{"formula": "trigonal strontium manganese titanium oxide Sr₃MnTi₂O₉", "sg": "P3̄m1, No. 164", "xc": "a learned potential, on slabs that it relaxed and DFT didn't", "mean surface energy of the equilibrium shape, from slabs that a learned potential relaxed and DFT didn't [J/m²]": 1.429, "share of the equilibrium shape on its main form of face, from slabs that a learned potential relaxed and DFT didn't [%]": 25, "flatness of the equilibrium shape, from slabs that a learned potential relaxed and DFT didn't": 1.03, "elongation of the equilibrium shape, from slabs that a learned potential relaxed and DFT didn't": 1, "sphericity of the equilibrium shape, from slabs that a learned potential relaxed and DFT didn't": 0.97}
{"formula": "rhombohedral zinc aluminum selenide Zn₃Al₂Se₆", "sg": "R3, No. 146", "xc": "a learned potential, on slabs that it relaxed and DFT didn't", "mean surface energy of the equilibrium shape, from slabs that a learned potential relaxed and DFT didn't [J/m²]": 0.68, "share of the equilibrium shape on its main form of face, from slabs that a learned potential relaxed and DFT didn't [%]": 24, "flatness of the equilibrium shape, from slabs that a learned potential relaxed and DFT didn't": 1, "elongation of the equilibrium shape, from slabs that a learned potential relaxed and DFT didn't": 1.18, "sphericity of the equilibrium shape, from slabs that a learned potential relaxed and DFT didn't": 0.962}
{"formula": "orthorhombic scandium zinc sulfide Sc₄ZnS₂", "sg": "Cmcm, No. 63", "xc": "a learned potential, on slabs that it relaxed and DFT didn't", "mean surface energy of the equilibrium shape, from slabs that a learned potential relaxed and DFT didn't [J/m²]": 1.27, "share of the equilibrium shape on its main form of face, from slabs that a learned potential relaxed and DFT didn't [%]": 48, "flatness of the equilibrium shape, from slabs that a learned potential relaxed and DFT didn't": 1.032, "elongation of the equilibrium shape, from slabs that a learned potential relaxed and DFT didn't": 1.08, "sphericity of the equilibrium shape, from slabs that a learned potential relaxed and DFT didn't": 0.92}
{"formula": "tetragonal lanthanum tantalum germanide LaTa₂Ge₂", "sg": "I4/mmm, No. 139", "xc": "a learned potential, on slabs that it relaxed and DFT didn't", "mean surface energy of the equilibrium shape, from slabs that a learned potential relaxed and DFT didn't [J/m²]": 2.02, "share of the equilibrium shape on its main form of face, from slabs that a learned potential relaxed and DFT didn't [%]": 32.2, "flatness of the equilibrium shape, from slabs that a learned potential relaxed and DFT didn't": 1.19, "elongation of the equilibrium shape, from slabs that a learned potential relaxed and DFT didn't": 1, "sphericity of the equilibrium shape, from slabs that a learned potential relaxed and DFT didn't": 0.96}